{"compound": "AlN", "system": "Be–B defect pair (Be(Al)–B(Al)), charge 0, spin 1/2, about C1 symmetry, nucleus: Al with 4 N at 1.87 to 1.95 Å, 1.95 Å from the atom with the most spin", "method": "DD-PBE0 on HSE06 geometries", "²⁷Al CQ [MHz]": 5.53, "net spin within the atom's Voronoi cell [electrons]": 0.000}